* Pt2Si (I4/mmm), isolated 1.22 nm thick (112) slab, number of atomic layers: 6, T: 300 K, transport axis: [1-10]: RPBE on rescaled r²SCAN geometries (remark: not checked against measurements) ballistic conductance per width (Fermi level shifted by -0.2 eV) 7.18 G₀/nm, ballistic conductance per width (Fermi level shifted by -0.1 eV) 6.99 G₀/nm, ballistic conductance per width (Fermi level shifted by +0.1 eV) 6.16 G₀/nm, ballistic conductance per width (Fermi level shifted by +0.2 eV) 6.55 G₀/nm
* Mo2N (I4_1/amd), isolated 1.19 nm thick (001) slab, 18 atomic layers, T = 300 K, current along the less conductive in-plane <100> axis: PBEsol + non-self-consistent spin-orbit coupling on rescaled r²SCAN geometries (remark: not checked against measurements) ballistic conductance per width (Fermi level shifted by -0.2 eV) 8.48 G₀/nm, ballistic conductance per width (Fermi level shifted by -0.1 eV) 8.02 G₀/nm, ballistic conductance per width (Fermi level shifted by +0.1 eV) 5.64 G₀/nm, ballistic conductance per width (Fermi level shifted by +0.2 eV) 6.62 G₀/nm
* Al (Fm-3m), isolated 0.46 nm thick (111) slab, number of atomic layers: 2, T: 300 K, transport axis: [10-1]: DFT (r2SCAN) (remark: not checked against measurements) ballistic conductance per width (Fermi level shifted by +0.2 eV) 8.49 G₀/nm
* Al3Ir (P6_3/mmc), isolated 0.39 nm thick (0001) slab, atomic layers: 3, termination: Al on Al/Ir (both surfaces), as-cut outer layer spacing: 1.32 Å, temperature: 300 K, current direction: [11-20]: RPBE on rescaled r²SCAN geometries (remark: not checked against measurements; very sensitive to the Fermi level; run without spin, though it may be magnetic) ballistic conductance per width (Fermi level shifted by -0.2 eV) 2.32 G₀/nm, ballistic conductance per width (Fermi level shifted by -0.1 eV) 2.43 G₀/nm, ballistic conductance per width (Fermi level shifted by +0.1 eV) 5.46 G₀/nm, ballistic conductance per width (Fermi level shifted by +0.2 eV) 4.38 G₀/nm